Simulation summary

CuAl2 (copper dialuminide) [No. 140], freestanding 0.8-nm-thick (100)-oriented thin film, 8 atomic planes thick, aluminum outermost on each side, initially 1.09 Å from the aluminum plane beneath, conduction along [010] at 300 K | PBEsol on rescaled r²SCAN geometries (remark: not checked against measurements) | ballistic Landauer conductance per width: 7.87 G₀/nm | area-specific ballistic conductance G_bal/A: 0.761 ×10¹⁵ S/m² | ballistic conductance per unit area normalised by its bulk value: 0.797 | fraction of bulk conductivity at the same constant scattering time: 0.851